DFT results

Calculations on intermetallic Sc8CoAu2 in No. 12 with DFT (r2SCAN) yield a bulk modulus B_0 of 76 GPa.

Calculations on Cu2Mn3VP6O24 in No. 1 with r2SCAN+U yield an electron band mass of 11.00 m0.

Calculations on intermetallic SrAu2In2 in No. 62 with DFT (r2SCAN) yield an average QTAIM charge of Sr of 1.46 e, an average QTAIM charge of Au of -1.10 e and an average QTAIM charge of In of 0.37 e.

Calculations on Ag3GeO4 in No. 218 with hybrid DFT (HSE06) yield a theoretical spin-resolved band gap (one channel) of 1.51 eV.

Calculations on europium ruthenium antimonide (EuRu4Sb12) in No. 204 with DFT (r2SCAN) yield an average QTAIM charge of Eu of 1.41 e, an average QTAIM charge of Ru of -0.53 e and an average QTAIM charge of Sb of 0.06 e.

Calculations on praseodymium titanium oxide (Pr2TiO5) in No. 62 with hybrid DFT (HSE06) (remark: 4f levels left out) yield a theoretical bandgap energy of 5.16 eV.

With DFT (r2SCAN), we obtain for HfRuGa5 in P4/mmm an ε″ (interband, 3 eV) of 14 and an ε″ (interband, 5 eV) of 10.

With DFT (r2SCAN), we obtain for Pd6SnTe2 in I4mm a closest Pd–Te contact distance of 2.61 angstrom, a closest Pd–Sn contact distance of 2.80 angstrom and a NN Pd–Pd separation of 2.82 angstrom.

Calculations on thallium niobium sulfide (Tl4Nb2S11) in No. 2 with r2SCAN+rVV10 yield an average QTAIM charge of Tl of 0.67 e, an average QTAIM charge of Nb of 1.94 e and an average QTAIM charge of S of -0.60 e.

With r2SCAN+rVV10, we obtain for Y4SiTe3 in P2/c a theoretical band gap with SOC of 0.00 eV.

With DFT (r2SCAN), we obtain for intermetallic LaPdAu2Zn2 in No. 65 an average QTAIM charge of La of 1.64 e, an average QTAIM charge of Pd of -0.55 e, an average QTAIM charge of Au of -0.80 e and an average QTAIM charge of Zn of 0.25 e.

Calculations on zirconium tantalum arsenide (ZrTaAs) in No. 139 with DFT (r2SCAN) yield a 400–700 nm absorption cross section per volume of a sphere in water in the small-particle limit of 13 μm²/μm³ and a 700–1350 nm absorption cross section per volume of a sphere in water in the small-particle limit of 5.1 μm²/μm³.

With DFT (r2SCAN), we obtain for intermetallic MgNi4In in No. 216 a Bader volume averaged over Mg sites of 5.4 Å³, a Bader volume averaged over Ni sites of 13.9 Å³ and a Bader volume averaged over In sites of 17.7 Å³.

Calculations on cesium thallium magnesium fluoride (Cs2TlMg2F7) in No. 139 with DFT (r2SCAN) yield an energy above the convex hull of 13 meV atom⁻¹, an E_coh of 4.31 eV per atom, a mass density of 5.52 g/cm^3 and a spin-orbit-corrected formation energy per atom of -3.209 eV per atom.

With r2SCAN+U shifted to the HSE06 gap, we obtain for Ce2I3Cl3 in No. 174 an energy at which direct absorption first reaches 1 per micrometre of 3.74 eV, a theoretical absorption threshold measured from the band-gap energy of 0.07 eV, an energy at which direct absorption first reaches 10 per micrometre of 4.94 eV, a linear absorption coefficient (direct transitions, 589 nm) of 0.00 per μm and a η_max of an ideal 0.5 μm thick solar cell (direct transitions only) of 0.3 %.

Calculations on Ti8PtAu3 in P4/mmm with DFT (r2SCAN) yield a product of resistivity and electron mean free path along the least favourable axis of 47.3 ×10⁻¹⁶ Ω m².